Simulation summary

When nadorite (ClO2PbSb) is calculated with r2SCAN+rVV10, the density is 7.07 g/cm³, the energy above competing phases is -67 meV/atom and the cohesive energy is 4.06 eV/atom. In experiments on ClO2PbSb (Cmcm), the density is 7.05 g/cm³ (nadorite, single crystal, X-ray density). When the Ba3BiO (110) surface in #221 is calculated with r2SCAN+rVV10, the work function is 2.56 eV. We ran r2SCAN+U on strontium manganese pyrophosphate in #14 and found that its shear modulus is 37 GPa and its Young's modulus is 94 GPa. When the AgAs4Ho4Pd3 (101) surface in #6 is calculated with r2SCAN, the surface energy is 1.19 J/m². We ran r2SCAN on the (10-2) surface of InNb3O9 in P21/m and found that its ionization energy is 7.29 eV. When the double perovskite Ca2O6ScTa (11-1) surface is calculated with r2SCAN, the surface energy is 1.39 J/m². We ran r2SCAN on LuNiGa2 in Cmcm and found that its formation energy is -0.68 eV per atom. When the B3Mn5 (001) surface in #140 is calculated with r2SCAN, the adsorption energy of H by r2SCAN is -0.81 eV, the adsorption energy of S by r2SCAN is -2.46 eV and the adsorption energy of H less that of S by r2SCAN is 1.65 eV. We ran r2SCAN on LaLuO3 in Pnma and found that its electronic permittivity by r2SCAN is 4.36. When C2NiY in #38 is calculated with r2SCAN, the density is 5.88 g/cm³, the energy above competing phases is -66 meV/atom, the cohesive energy is 6.43 eV/atom and the states at Fermi level is 0.27 per eV per atom. We ran RPBE on the (010) surface of Ag2HgSiTe3Se in Cm (remark: relaxed again to an a axis 7% longer than its try's) and found that its adsorption energy of H by RPBE is 0.72 eV. We ran r2SCAN on Al2Hf3Pd3 in #63 and found that its density is 10.61 g/cm³, its energy above competing phases is 113 meV/atom, its cohesive energy is 5.46 eV/atom and its states at Fermi level is 0.71 per eV per atom. When SiW in #198 is calculated with r2SCAN, the calculated band gap is 0.00 eV. We ran r2SCAN on Pd15TiSe32 in P1 and found that its volume is 21.0 Å³ per atom. We ran HSE06 on SmZn3P3 in P63/mmc (remark: 4f levels left out) and found that its calculated least direct gap is 1.79 eV. We ran band alignment (HSE06, as a correction to r2SCAN) on a (010)-oriented surface of barylite-1O (BaBe2O7Si2) (remark: about 0.6 eV more on a face of like energy) and found that its barrier for electrons from InP by HSE06 is 4.10 eV.